At the BEEF-vdW level, a neutral Te vacancy (5-fold site) in Hf2InTe4 in P2/m (28-atom cell, from the pure elements) (remark: doubtful: it includes the strain energy of another functional's geometry) shows a formation energy of 2.1 eV.
According to HSE06, a neutral Sc-on-Ag antisite defect (ScAg) in tetragonal Sc₂PdAg in P4/mmm (32-atom cell, from the pure elements) (remark: doubtful: it includes the strain energy of another functional's geometry) has a formation energy of 1.2 eV.